DFT results

r2SCAN+rVV10 run on monoclinic CuRhF₆ (Cm) (remark: doubtful) finished: energy relative to the C2/m ordering with 100% unlike pairs = 24.44 meV/atom
HSE06 run on monoclinic Sn₂CdMgCs₄ (Cm) (remark: doubtful: it includes the strain energy of another functional's geometry) finished: energy relative to the C2/m ordering with 100% unlike pairs = -8.826 meV/atom